compound  symmetry  system  functional  remark  result  experiment
Y4As3Sb  Cmmm  neutral Y vacancy (next to 5 As and 1 Sb), 32-atom cell  DFT-r2SCAN  -  density of states within about 0.4 eV of the Fermi level 0.289 states/eV per atom  -
Zr2Te  C2/m, No. 12  -  r²SCAN+SOC  -  density of states within about 0.4 eV of the Fermi level 0.736 states/eV per atom  -
Co4Ni3 (110) surface  Immm, No. 71  10.0 Å film  EAM (force field)  -  surface energy 2.80 J/m²  -
Ta3CSe3  R-3, No. 148  -  DFT (LDA)  doubtful: it includes the strain energy of another functional's geometry  formation energy -0.74 eV per atom  -
Co4PtNi8 (100) surface  C2/m, No. 12  11.7 Å film  DFT-PBEsol  -  density of states within about 0.2 eV of the Fermi level 1.287 states/eV per atom; spin polarisation near the Fermi level -75.80 %; largest spin moment on one atom 1.958 μB  -
GaAl5P4As2  Cm  neutral As vacancy (next to 2 Al and 2 Ga), 36-atom cell  DFT-r2SCAN  doubtful  net spin moment of the cell 0.499 μB; largest spin moment on one atom 0.048 μB  -
Pt2AuCu  P6_3/mmc, No. 194  -  DFT-PBEsol  -  lowest optical phonon at the zone centre (negative if imaginary) 22.62 cm⁻¹  -
BaCrO4  I41/a  -  DD-RSH-CAM  -  computed band gap 5.92 eV  BaCrO4 (Pnma): band gap = 2.63 eV
CaCo2P2  P3221  Cu substituting for Co (site 2 of 2), 1 in 12  DFT-r2SCAN  -  substitution energy 1.41 eV  -
ordered GeS0.5Te0.5 (100) surface  P2_1/m, No. 11  5.8 Å film  DFT-HSE06  doubtful: the cell's symmetry or starting geometry may have kept it from a lower structure  computed band gap 1.35 eV  -
SrPS4 (110) surface  P-1, No. 2  10.8 Å film  DFT-HSE06  -  ionization energy 6.66 eV  -
ordered TiPtGe0.6Si0.4  Imm2, No. 44  neutral Pt_Si, 30-atom cell  DFT-r2SCAN  -  mean outward shift of the defect site's first shell of neighbours 0.182 Å; largest shift of a host atom 0.187 Å  -
Ti6PdSb  Pm-3, No. 200  -  HSEsol  -  Poisson's ratio (Hill average) 0.284  -
Ni8BC3  P422, No. 89  -  BEEF-vdW  -  density of states within about 0.4 eV of the Fermi level 0.588 states/eV per atom  -
Pd3Cu4  R-3  Zn substituting for Cu (next to 8 Cu), 1 in 16  DFT-r2SCAN  doubtful  density of states within about 0.4 eV of the Fermi level 0.393 states/eV per atom  -
HfTi2N  Cmmm, No. 65  Si_Ti, 1 in 18  HSEsol  -  density of states within about 0.4 eV of the Fermi level 0.356 states/eV per atom  -
Al2O3 (010) surface  C2/c, No. 15  11.5 Å film  sX-LDA  doubtful: it includes the strain energy of another functional's geometry  surface energy 1.93 J/m²  Al2O3 (phase not stated): mean surface energy = 0.905 J/m² (polycrystal)
Fe4Pt3Pd2 (001) surface  C2/m, No. 12  7.7 Å film  TM  -  density of states within about 0.2 eV of the Fermi level 0.714 states/eV per atom; spin polarisation near the Fermi level -59.00 %; largest spin moment on one atom 3.251 μB  -
ordered Sn0.25Si0.75O2  P3m1, No. 156  -  DFT-HSE06  doubtful: two programs disagree under PBEsol  energy of mixing from SiO2 and SnO2 in the P63/mmc structure 60.43 meV/atom  -
Hf5Ga2N3  R-3m, No. 166  neutral Va_Hf (site 3 of 3), 40-atom cell  BEEF-vdW  -  density of states within about 0.4 eV of the Fermi level 0.346 states/eV per atom  -
Pd12Sn3Bi  P4/mmm  neutral Pd interstitial, 32-atom cell, from the pure elements  DFT-PBEsol  -  formation energy 4.20 eV  -
ordered BiAsSe2Te0.25S0.75  Pm, No. 6  -  rev-vdW-DF2  -  formation energy -0.23 eV per atom  -
Pd2AuSn4  R-3m  -  PET-OMat-S (machine-learned potential)  -  shear modulus (Hill average) 20.53 GPa; Young's modulus (Hill average) 56.62 GPa; elastic constant C11 99.09 GPa; elastic constant C12 75.23 GPa; elastic constant C13 54.22 GPa; elastic constant C33 136.1 GPa  -
Ti5WRu4  P4/mmm, No. 123  -  PET-OMAD-S (machine-learned potential)  -  formation energy -0.59 eV per atom  -
Sc2AsS  R-3m  (11-20) surface, 5.6 Å film  r²SCAN+D3(BJ)-ATM  -  surface energy 1.50 J/m²  -
ordered Cd0.75Zn0.25Te  Pmc2_1, No. 26  -  DFT-r2SCAN  -  lattice constant a 4.540 Å; lattice constant b 15.80 Å; lattice constant c 7.471 Å  -
Ba3MnSn2O9  P-3m1, No. 164  neutral Mn_Sn, 30-atom cell  SOGGA  -  net spin moment of the cell 9.001 μB; largest spin moment on one atom 2.711 μB  -
Hf3Pt4Si4  C2/m  Ni substituting for Si (next to 3 Hf and 6 Pt), 1 in 12  DFT-PBEsol  -  density of states within about 0.4 eV of the Fermi level 0.413 states/eV per atom  -
ordered Ti2PdSi0.5Ge1.5  Amm2, No. 38  -  DFT (LDA)  -  formation energy -0.73 eV per atom  -
AsTeS2  P1, No. 1  -  SCAN+rVV10  doubtful: it includes the strain energy of another functional's geometry  formation energy -0.09 eV per atom  -
Co6Zn2CdSi3  Cmmm  -  DFT-PBEsol  doubtful: it relaxed to a cell whose proportions differ from the given one's by over 8%  longitudinal speed of sound in a polycrystal 6.239 km/s; transverse speed of sound in a polycrystal 3.417 km/s; elastic Debye temperature 505.2 K  -
Ag5Se2S (100) surface  Imm2, No. 44  10.9 Å film  DFT (LDA)  doubtful: it includes the strain energy of another functional's geometry  surface energy 0.38 J/m²  -